First-principles data

amorphous SiO<sub>2</sub> with 4.1 OH per 100 Å² of surface, reaction Mo(CO)6 → Mo(CO)5* + CO at a full inhibitor layer of 1,2,4-triazole (bound by triazole + OH* → C2H2N3* + H2O; 3.4 per nm²), lateral cell area: 1.45 nm² by r2SCAN+rVV10 (remark: not checked against measurements; one patch of a glass that a learned potential made; the slab has a lower form) → transition-state energy (relative to the separated reactants) 1.19 eV, activation barrier (from the adsorbed state) 1.80 eV, shift of the transition-state energy by the inhibitor (inhibited less uninhibited surface, each at its best site) 0.81 eV, reaction energy (from the separated reactants to the adsorbed products) 0.97 eV, reaction energy (from the separated reactants to the separated products) 1.13 eV